According to r2SCAN meta-GGA, thiospinel CuIr2S4 (Fd-3m) has a TD-DFT optical penetration depth δp at λ = 30.4 nm of 31.1 nm, a TD-DFT optical penetration depth δp at λ = 58.4 nm of 8.7 nm, a reflectance at a wavelength of 30.4 nm from time-dependent density functional theory of 0.68 % and a reflectance at a wavelength of 58.4 nm from time-dependent density functional theory of 18.5 %.
At the r2SCAN meta-GGA level, trigonal Ti₂CH₂ (P3̄m1, no. 164) shows a TD-DFT optical penetration depth δp at λ = 30.4 nm of 12.2 nm, a TD-DFT optical penetration depth δp at λ = 58.4 nm of 9.2 nm, a reflectance at a wavelength of 30.4 nm from time-dependent density functional theory of 0.97 % and a reflectance at a wavelength of 58.4 nm from time-dependent density functional theory of 21.0 %.
At the r2SCAN meta-GGA level, hexagonal BaMnS₃ (P6₃/mmc, no. 194) shows a TD-DFT optical penetration depth δp at λ = 30.4 nm of 83.3 nm, a TD-DFT optical penetration depth δp at λ = 58.4 nm of 6.7 nm, a reflectance at a wavelength of 30.4 nm from time-dependent density functional theory of 0.46 %, a reflectance at a wavelength of 58.4 nm from time-dependent density functional theory of 22.4 % and a ratio of the absorption depth at 30.4 nm to that at 58.4 nm of 12.5.
According to DFT-LDA, Cs2KLaCl6 (Fm-3m) has a TD-DFT optical penetration depth δp at λ = 30.4 nm of 130.5 nm, a TD-DFT optical penetration depth δp at λ = 58.4 nm of 12.0 nm, a reflectance at a wavelength of 30.4 nm from time-dependent density functional theory of 0.38 %, a reflectance at a wavelength of 58.4 nm from time-dependent density functional theory of 4.6 % and a ratio of the absorption depth at 30.4 nm to that at 58.4 nm of 10.9.
At the DFT-LDA level, monoclinic Ba₂Cl₆Mg (C2/m, no. 12) shows a TD-DFT optical penetration depth δp at λ = 30.4 nm of 124.1 nm, a TD-DFT optical penetration depth δp at λ = 58.4 nm of 7.6 nm, a reflectance at a wavelength of 30.4 nm from time-dependent density functional theory of 0.52 %, a reflectance at a wavelength of 58.4 nm from time-dependent density functional theory of 15.7 % and a ratio of the absorption depth at 30.4 nm to that at 58.4 nm of 16.4.
At the DFT-LDA level, beta-AlB₄Lu shows a TD-DFT optical penetration depth δp at λ = 30.4 nm of 15.3 nm, a TD-DFT optical penetration depth δp at λ = 58.4 nm of 14.1 nm, a reflectance at a wavelength of 30.4 nm from time-dependent density functional theory of 1.9 % and a reflectance at a wavelength of 58.4 nm from time-dependent density functional theory of 22.3 %.
At the r2SCAN meta-GGA level, cubic MnOs (Pm3̄m, no. 221) shows a TD-DFT optical penetration depth δp at λ = 30.4 nm of 20.2 nm, a TD-DFT optical penetration depth δp at λ = 58.4 nm of 5.5 nm, a reflectance at a wavelength of 30.4 nm from time-dependent density functional theory of 1.01 % and a reflectance at a wavelength of 58.4 nm from time-dependent density functional theory of 21.6 %.
According to DFT-LDA, trigonal B₃IrPt₂ (P3̄m1, no. 164) has a TD-DFT optical penetration depth δp at λ = 30.4 nm of 13.7 nm, a TD-DFT optical penetration depth δp at λ = 58.4 nm of 5.4 nm, a reflectance at a wavelength of 30.4 nm from time-dependent density functional theory of 2.2 % and a reflectance at a wavelength of 58.4 nm from time-dependent density functional theory of 28.7 %.
According to DFT-LDA, monoclinic BeK₂S₄Si (C2, no. 5) has a TD-DFT optical penetration depth δp at λ = 30.4 nm of 94.8 nm, a TD-DFT optical penetration depth δp at λ = 58.4 nm of 17.2 nm, a reflectance at a wavelength of 30.4 nm from time-dependent density functional theory of 0.39 %, a reflectance at a wavelength of 58.4 nm from time-dependent density functional theory of 4.0 % and a ratio of the absorption depth at 30.4 nm to that at 58.4 nm of 5.5.
According to DFT-LDA, orthorhombic BrClHLi (Pmn2₁, no. 31) has a TD-DFT optical penetration depth δp at λ = 30.4 nm of 205.9 nm, a TD-DFT optical penetration depth δp at λ = 58.4 nm of 15.2 nm, a reflectance at a wavelength of 30.4 nm from time-dependent density functional theory of 0.27 %, a reflectance at a wavelength of 58.4 nm from time-dependent density functional theory of 6.2 % and a ratio of the absorption depth at 30.4 nm to that at 58.4 nm of 13.6.
According to DFT-LDA, hexagonal B₂OsTc (P6̄m2, no. 187) has a TD-DFT optical penetration depth δp at λ = 30.4 nm of 18.1 nm, a TD-DFT optical penetration depth δp at λ = 58.4 nm of 4.7 nm, a reflectance at a wavelength of 30.4 nm from time-dependent density functional theory of 1.19 % and a reflectance at a wavelength of 58.4 nm from time-dependent density functional theory of 39.6 %.
At the DFT-LDA level, hexagonal Li₃S (P6₃/m, no. 176) shows a TD-DFT optical penetration depth δp at λ = 30.4 nm of 727.1 nm, a TD-DFT optical penetration depth δp at λ = 58.4 nm of 44.4 nm, a reflectance at a wavelength of 30.4 nm from time-dependent density functional theory of 0.04 %, a reflectance at a wavelength of 58.4 nm from time-dependent density functional theory of 2.3 % and a ratio of the absorption depth at 30.4 nm to that at 58.4 nm of 16.4.
According to DFT-LDA, tetragonal AsBS₄ (I4̄, no. 82) has a TD-DFT optical penetration depth δp at λ = 30.4 nm of 109.0 nm, a TD-DFT optical penetration depth δp at λ = 58.4 nm of 15.5 nm, a reflectance at a wavelength of 30.4 nm from time-dependent density functional theory of 0.26 %, a reflectance at a wavelength of 58.4 nm from time-dependent density functional theory of 14.0 % and a ratio of the absorption depth at 30.4 nm to that at 58.4 nm of 7.0.
At the DFT-LDA level, cubic Cl₆Cs₂FeLi (Fm3̄m, no. 225) shows a TD-DFT optical penetration depth δp at λ = 30.4 nm of 131.5 nm, a TD-DFT optical penetration depth δp at λ = 58.4 nm of 9.0 nm, a reflectance at a wavelength of 30.4 nm from time-dependent density functional theory of 0.42 %, a reflectance at a wavelength of 58.4 nm from time-dependent density functional theory of 14.5 % and a ratio of the absorption depth at 30.4 nm to that at 58.4 nm of 14.6.
According to DFT-LDA, cubic AlBeOs₂ (Fm3̄m, no. 225) has a TD-DFT optical penetration depth δp at λ = 30.4 nm of 26.7 nm, a TD-DFT optical penetration depth δp at λ = 58.4 nm of 7.8 nm, a reflectance at a wavelength of 30.4 nm from time-dependent density functional theory of 0.99 % and a reflectance at a wavelength of 58.4 nm from time-dependent density functional theory of 28.7 %.
At the DFT-LDA level, tetragonal Cl₆Cs₂Mo (I4/mmm, no. 139) shows a TD-DFT optical penetration depth δp at λ = 30.4 nm of 85.5 nm, a TD-DFT optical penetration depth δp at λ = 58.4 nm of 10.3 nm, a reflectance at a wavelength of 30.4 nm from time-dependent density functional theory of 0.26 %, a reflectance at a wavelength of 58.4 nm from time-dependent density functional theory of 12.5 % and a ratio of the absorption depth at 30.4 nm to that at 58.4 nm of 8.3.
At the r2SCAN meta-GGA level, hexagonal RaS₃V (P6₃/mmc, no. 194) shows a TD-DFT optical penetration depth δp at λ = 30.4 nm of 105.5 nm, a TD-DFT optical penetration depth δp at λ = 58.4 nm of 8.1 nm, a reflectance at a wavelength of 30.4 nm from time-dependent density functional theory of 0.18 %, a reflectance at a wavelength of 58.4 nm from time-dependent density functional theory of 24.4 % and a ratio of the absorption depth at 30.4 nm to that at 58.4 nm of 13.0.
At the DFT-LDA level, MgHCl (Pnma) shows a TD-DFT optical penetration depth δp at λ = 30.4 nm of 411.0 nm, a TD-DFT optical penetration depth δp at λ = 58.4 nm of 21.1 nm, a reflectance at a wavelength of 30.4 nm from time-dependent density functional theory of 0.13 %, a reflectance at a wavelength of 58.4 nm from time-dependent density functional theory of 4.3 % and a ratio of the absorption depth at 30.4 nm to that at 58.4 nm of 19.5.
According to r2SCAN meta-GGA, NiRhIr6 (Fm-3m) has a TD-DFT optical penetration depth δp at λ = 30.4 nm of 13.4 nm, a TD-DFT optical penetration depth δp at λ = 58.4 nm of 3.9 nm, a reflectance at a wavelength of 30.4 nm from time-dependent density functional theory of 2.87 % and a reflectance at a wavelength of 58.4 nm from time-dependent density functional theory of 26.7 %.
At the r2SCAN meta-GGA level, rhombohedral Cl₂Li₄S (R3̄m, no. 166) shows a TD-DFT optical penetration depth δp at λ = 30.4 nm of 612.0 nm, a TD-DFT optical penetration depth δp at λ = 58.4 nm of 19.6 nm, a reflectance at a wavelength of 30.4 nm from time-dependent density functional theory of 0.14 %, a reflectance at a wavelength of 58.4 nm from time-dependent density functional theory of 5.1 % and a ratio of the absorption depth at 30.4 nm to that at 58.4 nm of 31.3.
At the r2SCAN meta-GGA level, cubic CNbRu₃ (Pm3̄m, no. 221) shows a TD-DFT optical penetration depth δp at λ = 30.4 nm of 9.6 nm, a TD-DFT optical penetration depth δp at λ = 58.4 nm of 5.0 nm, a reflectance at a wavelength of 30.4 nm from time-dependent density functional theory of 3.37 % and a reflectance at a wavelength of 58.4 nm from time-dependent density functional theory of 32.9 %.
At the DFT-LDA level, monoclinic Be₂Cl₆Mg (C2, no. 5) shows a TD-DFT optical penetration depth δp at λ = 30.4 nm of 358.7 nm, a TD-DFT optical penetration depth δp at λ = 58.4 nm of 12.4 nm, a reflectance at a wavelength of 30.4 nm from time-dependent density functional theory of 0.28 %, a reflectance at a wavelength of 58.4 nm from time-dependent density functional theory of 7.9 % and a ratio of the absorption depth at 30.4 nm to that at 58.4 nm of 28.9.
At the DFT-LDA level, LiAlS2 (R-3m) shows a TD-DFT optical penetration depth δp at λ = 30.4 nm of 394.8 nm, a TD-DFT optical penetration depth δp at λ = 58.4 nm of 18.6 nm, a reflectance at a wavelength of 30.4 nm from time-dependent density functional theory of 0.25 %, a reflectance at a wavelength of 58.4 nm from time-dependent density functional theory of 12.5 % and a ratio of the absorption depth at 30.4 nm to that at 58.4 nm of 21.2.
At the DFT-LDA level, hexagonal ClLi₃ (P6₃/m, no. 176) shows a TD-DFT optical penetration depth δp at λ = 30.4 nm of 1227.7 nm, a TD-DFT optical penetration depth δp at λ = 58.4 nm of 41.2 nm, a reflectance at a wavelength of 30.4 nm from time-dependent density functional theory of 0.02 %, a reflectance at a wavelength of 58.4 nm from time-dependent density functional theory of 0.60 % and a ratio of the absorption depth at 30.4 nm to that at 58.4 nm of 29.8.
According to DFT-LDA, tetragonal BeBr₄Ra (I4₁/a, no. 88) has a TD-DFT optical penetration depth δp at λ = 30.4 nm of 105.4 nm, a TD-DFT optical penetration depth δp at λ = 58.4 nm of 12.1 nm, a reflectance at a wavelength of 30.4 nm from time-dependent density functional theory of 0.35 %, a reflectance at a wavelength of 58.4 nm from time-dependent density functional theory of 8.9 % and a ratio of the absorption depth at 30.4 nm to that at 58.4 nm of 8.7.
According to DFT-LDA, monoclinic AlMo₂Si₃ (C2, no. 5) has a TD-DFT optical penetration depth δp at λ = 30.4 nm of 16.8 nm, a TD-DFT optical penetration depth δp at λ = 58.4 nm of 20.6 nm, a reflectance at a wavelength of 30.4 nm from time-dependent density functional theory of 0.66 % and a reflectance at a wavelength of 58.4 nm from time-dependent density functional theory of 29.2 %.
At the DFT-LDA level, orthorhombic Rb₂S₃ (Cmc2₁, no. 36) shows a TD-DFT optical penetration depth δp at λ = 30.4 nm of 69.0 nm, a TD-DFT optical penetration depth δp at λ = 58.4 nm of 10.2 nm, a reflectance at a wavelength of 30.4 nm from time-dependent density functional theory of 0.42 %, a reflectance at a wavelength of 58.4 nm from time-dependent density functional theory of 7.4 % and a ratio of the absorption depth at 30.4 nm to that at 58.4 nm of 6.7.
According to DFT-LDA, trigonal Li₂MgS₂ (P3̄m1, no. 164) has a TD-DFT optical penetration depth δp at λ = 30.4 nm of 691.5 nm, a TD-DFT optical penetration depth δp at λ = 58.4 nm of 28.4 nm, a reflectance at a wavelength of 30.4 nm from time-dependent density functional theory of 0.10 %, a reflectance at a wavelength of 58.4 nm from time-dependent density functional theory of 5.1 % and a ratio of the absorption depth at 30.4 nm to that at 58.4 nm of 24.3.
At the DFT-LDA level, Re2BeAlSi2 (P4mm) shows a TD-DFT optical penetration depth δp at λ = 30.4 nm of 46.7 nm, a TD-DFT optical penetration depth δp at λ = 58.4 nm of 13.0 nm, a reflectance at a wavelength of 30.4 nm from time-dependent density functional theory of 0.26 % and a reflectance at a wavelength of 58.4 nm from time-dependent density functional theory of 35.3 %.
According to DFT-LDA, orthorhombic B₄NpTc (Cmmm, no. 65) has a TD-DFT optical penetration depth δp at λ = 30.4 nm of 17.7 nm, a TD-DFT optical penetration depth δp at λ = 58.4 nm of 7.8 nm, a reflectance at a wavelength of 30.4 nm from time-dependent density functional theory of 1.56 % and a reflectance at a wavelength of 58.4 nm from time-dependent density functional theory of 18.9 %.
At the DFT-LDA level, tetragonal AlCr₂Si₅Tc (I4mm, no. 107) shows a TD-DFT optical penetration depth δp at λ = 30.4 nm of 51.1 nm, a TD-DFT optical penetration depth δp at λ = 58.4 nm of 16.1 nm, a reflectance at a wavelength of 30.4 nm from time-dependent density functional theory of 0.20 % and a reflectance at a wavelength of 58.4 nm from time-dependent density functional theory of 37.0 %.
At the DFT-LDA level, tetragonal LiRbS (P4/nmm, no. 129) shows a TD-DFT optical penetration depth δp at λ = 30.4 nm of 62.6 nm, a TD-DFT optical penetration depth δp at λ = 58.4 nm of 13.3 nm, a reflectance at a wavelength of 30.4 nm from time-dependent density functional theory of 0.35 %, a reflectance at a wavelength of 58.4 nm from time-dependent density functional theory of 3.9 % and a ratio of the absorption depth at 30.4 nm to that at 58.4 nm of 4.7.